We ran PET-MAD-S 1.6+D3(BJ) (machine-learned potential) on Ge3Si3N8 (space group Pm) (-1% biaxial strain in the (001) plane) and found that its energy relative to the unstrained cell is 3.042 meV/atom and its mean in-plane stress, positive in tension is -4.349 GPa.
We ran DFT (PBEsol) on thortveitite (scandium disilicate) (space group C2/m) (+2% (001) biaxial strain) and found that its energy relative to the unstrained cell is 6.193 meV/atom and its mean in-plane stress, positive in tension is 4.474 GPa.